We ran r2SCAN+rVV10 on Pm-3m MgAg(110) on Pmc21 AlGaN2(010) [wurtzite (10-10)], fit 3 (remark: this method failed a lab check: work of separation) and found that its interfacial work of separation is 1.65 J m-2.
We ran r2SCAN+rVV10 on Fm-3m K2PtCl6(100) on P4/mmm K2PtCl4(001) and found that its interfacial work of separation is 0.598 J m-2, its smallest cross-interface atomic separation is 3.26 Å and its interface dipole (ID) is 0.703 eV.
When a film of Fm-3m NaCl (110) on Pnma Rb$_{2}$ZnCl$_{4}$ (001) is calculated with r2SCAN+rVV10, the interfacial work of separation is 0.380 J m-2, the smallest cross-interface atomic separation is 2.67 Å and the interface dipole (ID) is 0.738 eV.
When I-42d CdSiAs2(101) on P-4m2 InGaAs2(100) [zincblende (110)] is calculated with r2SCAN+rVV10, the interfacial work of separation is 0.700 J m-2, the smallest cross-interface atomic separation is 2.55 Å and the interface dipole (ID) is 0.167 eV.
We ran r2SCAN+rVV10 on a film of Cmcm SrSn (010) on Fm-3m SrO (100) (remark: this method failed a lab check: work of separation) and found that its interfacial work of separation is 0.480 J m-2.
We ran r2SCAN+rVV10 on a film of R-3m Bi (01-12) on P4$_{2}$/mnm ZnSb$_{2}$O$_{6}$ (100) (remark: this method failed a lab check: work of separation) and found that its interfacial work of separation is 0.692 J m-2.
We ran r2SCAN+rVV10 on a film of P6/mmm AlB$_{2}$ (10-11) on I4/mmm SnF$_{4}$ (001) (remark: this method failed a lab check: work of separation) and found that its interfacial work of separation is 1.51 J m-2.
When P63mc AlN(10-10) on R-3c InBO3(10-14) is calculated with r2SCAN+rVV10, the interfacial work of separation is 2.31 J m-2, the smallest cross-interface atomic separation is 1.79 Å and the interface dipole (ID) is -1.02 eV.
We ran r2SCAN+rVV10 on a film of Pm-3m KNiF$_{3}$ (110) on Pm-3m SrTiO$_{3}$ (110), lattice match 2 and found that its interfacial work of separation is 2.38 J m-2, its smallest cross-interface atomic separation is 1.95 Å and its interface dipole (ID) is 0.153 eV.
We ran r2SCAN+rVV10 on a film of I4/mcm RbN$_{3}$ (001) on F-43m CdSe (100) and found that its interfacial work of separation is 0.831 J m-2, its smallest cross-interface atomic separation is 2.32 Å and its interface dipole (ID) is -0.896 eV.
We ran r2SCAN+rVV10 on a film of C2/c Li$_{3}$TaO$_{4}$ (001) on R-3m LiRhO$_{2}$ (10-14) and found that its interfacial work of separation is 2.50 J m-2, its smallest cross-interface atomic separation is 2.02 Å and its interface dipole (ID) is 0.357 eV.
We ran r2SCAN+rVV10 on a film of Fm-3m LiCl (100) on P-4m2 InGaAs$_{2}$ (001) [zincblende (100)] and found that its interfacial work of separation is 0.259 J m-2, its smallest cross-interface atomic separation is 2.98 Å and its interface dipole (ID) is -0.536 eV.
When a film of Fm-3m LiCl (100) on Pm-3m Ca$_{3}$BiN (100) is calculated with r2SCAN+rVV10, the interfacial work of separation is 0.629 J m-2, the smallest cross-interface atomic separation is 1.93 Å and the interface dipole (ID) is 0.574 eV.
We ran r2SCAN+rVV10 on a film of Pm-3m SrTiO$_{3}$ (110) on I-42d CuGaS$_{2}$ (101) and found that its interfacial work of separation is 0.562 J m-2, its smallest cross-interface atomic separation is 1.86 Å and its interface dipole (ID) is -0.793 eV.
When a film of Fm-3m TaN (100) on P4/mmm TiAlN$_{2}$ (001) [rock salt (100)] is calculated with r2SCAN+rVV10, the interfacial work of separation is 1.94 J m-2, the smallest cross-interface atomic separation is 2.14 Å and the Φ(TaN) − Φ(TiAlN$_{2}$) is 1.46 eV.
When a film of Fm-3m TiN (100) on Pm-3m PrB$_{6}$ (111) is calculated with r2SCAN+rVV10, the interfacial work of separation is 1.14 J m-2, the smallest cross-interface atomic separation is 1.61 Å and the Φ(TiN) − Φ(PrB$_{6}$) is -1.23 eV.